Simulation summary

With HSE06, we obtain for Zn on Ga's site next to a vacancy of As in zinc-blende GaAs (F-43m) (net spin 0 μB at charge +2 and 1 μB at charge +1) (remark: one charge is never the lowest (negative U); other motions may carry the capture; such barriers missed their lab check, and real ones can be far lower) a Marcus activation energy for electron capture by the defect in charge state +2 of 0.07 eV.
Calculations on Os on N's site in Ti2AlN (P63/mmc) with r2SCAN (remark: not checked against measurements) yield an Os impurity formation energy, referenced to bulk Os and N$_2$ of 8.85 eV.
Calculations on a metal-ferroelectric-metal stack of (001)-oriented Pca2_1 Hf$_{0.5}$Zr$_{0.5}$O$_2$ and Ir(001) electrodes at zero bias (8 cation planes in the ordered alloy film, lattice mismatch taken up by straining the fcc iridium, sharp-interface monodomain model, polarization relative to the cubic fluorite parent) with LDA on r²SCAN+rVV10 geometries (remark: the same calculation in r2SCAN+rVV10 missed its lab check; the electrode is strained by up to 7.4%; an electrode reconstructed; includes any change in the interface's bonding) yield a change in electron Schottky barrier height on polarization reversal (P away from minus toward the electrode) of -0.78 eV.
With LDA, we obtain for SnSSe(Se-Sn-S)/HfSe$_2$, halfway between AbC AbC and AbC BcA, SnSSe on top and its atoms listed from the bottom (site order bottom to top, uppercase = anion, coherently strained layers) (remark: not checked against measurements) an energy difference ΔE from the AbC AbC configuration of 26.71 meV per unit cell, a vertical distance between the nearest atomic planes of adjacent layers of 3.028 angstrom and an electrostatic potential jump from the vacuum below to the vacuum above of -315.3 mV.
Calculations on an O atom (bonded to 3 In; 3.15 Å from the defect) at an O vacancy (charge +2; the missing O was bonded to 2 In, 1 Ga and 1 Zn; nearest metals In at 2.3 Å, In at 2.5 Å, Ga at 2.5 Å, Zn at 2.5 Å and In at 3.3 Å) in In-Ga-Zn oxide (amorphous, 1:2:1 metal atomic ratio) with LAK on r²SCAN geometries (remark: such values missed their lab check; a learned potential made the glass) yield a C_Q (e²qQ/h) of ¹⁷O of 4.73 MHz.
With optB88-vdW//rev-vdW-DF2, we obtain for adsorbed SiHCl$_3$ → adsorbed SiHCl$_2$ + adsorbed Cl on Ni/Si-terminated NiSi(111) bearing 0.6 iPr-dad ligands per nm² (1.54 nm² cell, iPr-dad: 1,4-diisopropyl-1,4-diazabutadiene) (remark: the same calculation in rev-vdW-DF2 missed its lab check on clean surfaces' barriers; the path may rise further; only an estimate, as no saddle converged) an energy barrier for the surface reaction from the adsorbed initial state of 0.37 eV and an E$_a$,rev (from separately adsorbed products) of 1.86 eV.
Calculations on P on Zn's site in ZnTe (F-43m) (charge +1, no free-carrier scattering, 1e20 defects/cm³) with r²SCAN + T-matrix and Boltzmann transport (remark: this method missed its lab check on dopants that give free carriers; the defect's scattering is probably a little low) yield a lattice thermal conductivity at room temperature with a boundary scattering length of 20 nm of 2.26 W/mK, a lattice thermal conductivity at room temperature with a boundary scattering length of 100 nm of 3.91 W/mK and a lattice thermal conductivity at room temperature with a boundary scattering length of 1000 nm of 5.84 W/mK.
With HSE06, we obtain for the S-Cu pair (SO–CuZn) in ZnO (charge +2, spin 1/2, about C1 symmetry, nucleus: S with 1 O at 1.65 Å, 1 Cu at 2.18 Å and 2 Zn at 2.38 to 2.41 Å, part of the defect, 2.18 Å from the atom with the most spin) a quadrupole coupling constant (QCC) eQV_zz/h for sulfur-33 of -46.1 MHz, a quadrupolar asymmetry parameter η$_Q$ of 0.51, a N↑ − N↓ in the atom's Voronoi cell of 0.184 electrons, a s contribution to the site's PAW-sphere spin magnetisation of 0.011 electrons, a spin-up minus spin-down p occupation in the atom's PAW sphere of 0.127 electrons and an integrated d spin density inside the atomic PAW sphere of -0.001 electrons.
With RPBE on rescaled r²SCAN geometries, we obtain for O bound to the Si vacancy in TaSi$_2$ (P6$_2$22) (O adjacent to 1 Si, including the cost of creating the vacancy, H$_2$O as O source with H$_2$ as by-product, elemental reservoir for the removed Si) (remark: not checked against measurements) a solution energy without ZPE correction of 2.93 eV and a solution energy E$_{sol}$ with r²SCAN ZPE of 2.72 eV.
Calculations on an O atom (bonded to 3 Ga; 3.54 Å from the defect) at an O vacancy (charge +2; the missing O was bonded to 2 Ga and 1 Zn; nearest metals Zn at 2.1 Å, Ga at 2.1 Å, Ga at 2.5 Å, Ga at 3.1 Å and Ga at 3.7 Å) in amorphous Ga-Zn-O with Ga:Zn = 1:1 with LAK on r²SCAN geometries (remark: such values missed their lab check; a learned potential made the glass; includes a lasting rearrangement of the glass) yield a C_Q (e²qQ/h) of ¹⁷O of 3.91 MHz.
Calculations on Co(CH3C(O)CC(CH3)O)(acac)2 adsorbed on Co/Si-terminated CoSi2(110) (acac: acetylacetonate) with rev-vdW-DF2 (remark: some starts fell apart, so it may be short-lived) yield a max. C-C bond length (adsorbate) of 1.52 angstrom, a largest Co-O bond length inside the adsorbate of 2.21 angstrom and a largest C-O bond length inside the adsorbate of 1.44 angstrom.
With PBEsol on HSE06 geometries, we obtain for the H-Ti pair (H$_{\mathrm{i}}$–Ti$_{\mathrm{Hf}}$) in ferroelectric orthorhombic HfO$_2$ (charge -3, spin 1, about C1 symmetry, nucleus: Ti with 7 O at 2.18 to 2.41 Å, part of the defect and with the most spin) (remark: not checked against measurements; the electron may be partly the host's own; the sign means little, as η is near 1) a nuclear quadrupole coupling constant C$_Q$ of ⁴⁷Ti of -25.0 MHz.
Calculations on Ar in an interstitial position (Ar$_{\mathrm{i}}$) in ordered In$_{0.5}$Al$_{0.5}$P (P-4m2) (best-case growth conditions for incorporation, μ_Ar = 0 eV with the elemental standard state as zero) with r²SCAN with HSE06 band edges (remark: a lower state may be missing; an unsure finite-size correction; not checked against measurements) yield a defect formation energy ΔH$_D$,q (q = +4, E$_F$ = E$_V$) of 4.56 eV.
With r2SCAN, we obtain for the H-Al pair (H$_{\mathrm{i}}$–Al$_{\mathrm{Ge}}$) in Ge (at the measured lattice, charge 0, Cs symmetry, local vibrational mode: the highest of 5, an asymmetric Ge-H-Al stretch) (remark: the cell may be too small; rough, as the stretch pulls hard on its neighbours) a mode frequency (harmonic) of 2111 cm⁻¹, a harmonic wavenumber for a supercell of 64 lattice sites with single-k-point sampling of 2045 cm⁻¹ and an ω$_{harm}$ (defect H → D) of 1500 cm⁻¹.
Calculations on an O atom (bonded to 4 In at 2.13 to 2.31 Å) in amorphous In-Ga-O with In:Ga = 3:1 (pristine, quenched model 7) with LAK on r²SCAN geometries (remark: such values missed their lab check; a learned potential made the glass; the sign means little, as η is near 1) yield a C_Q (e²qQ/h) of ¹⁷O of -1.76 MHz.
With r²SCAN+rVV10//rev-vdW-DF2, we obtain for the surface step Si$_3$H$_8$* → SiH$_3$SiHSiH$_3$* + H* on the Ni termination of δ-Ni$_2$Si(100) (cell axes b < a < c) covered beforehand with 2.9 PF$_3$ per nm² (A = 1.05 nm²) (remark: the same calculation in rev-vdW-DF2 missed its lab check on clean surfaces' barriers; the layer rearranges into a higher form than its reference, and a lower one may exist; an adsorbate has partly split) an E$_a$,rev (from separately adsorbed products) of 0.61 eV.